| Compound | Space group | Method | Remark | Highest zone-center phonon [cm-1] |
|---|---|---|---|---|
| tetragonal ordered LiGa$_{0.5}$Al$_{0.5}$O$_2$ | #82 | HSE | without LO-TO splitting | 743 |
| orthorhombic KHg$_2$InSe$_4$ | #23 | r²SCAN | without LO-TO splitting | 240 |